Calculated properties

RPBE//rev-vdW-DF2 predicts that [Al(CH3CH(CH2)CH3)2(acac)](ad) → [Al(CH3CH(CH2)CH3)(acac)](ad) + CH3CH(CH2)CH3(ad) on CoAl(110) (Al/Co termination) (acac: acetylacetonate) (remark: the program warned about an electronic state; an earlier saddle may be higher) has an E_TS − E(gas-phase reactant) of 1.80 eV.
optB88-vdW//rev-vdW-DF2 gives the reaction Ru(C6H6)(chd)* → Ru(cyclo[CCHCHCHCHCH])(chd)* + H* on Ru(0001) precovered with 7.5 O per nm² (1.59 nm² cell, chd: 1,3-cyclohexadiene) (remark: the same calculation in rev-vdW-DF2 missed its lab check on clean surfaces' barriers; the barrier may be too high, as the path starts above the reactants' lowest state; any barrier to entering the layer is left out) an E_TS − E(gas-phase reactant) of -0.50 eV.
RPBE//rev-vdW-DF2 predicts that cyclo[CH2CH2CH2CH2CH2]* + * → cyclo[CH2CH2CH2CH2CH]* + H* over Rh(211) has an E_TS − E(gas-phase reactant) of 0.87 eV.
RPBE//rev-vdW-DF2 gives C2H6* → C2H5* + H* on the Si-terminated tetragonal MoSi2(112) surface an E_TS − E(gas-phase reactant) of 1.65 eV.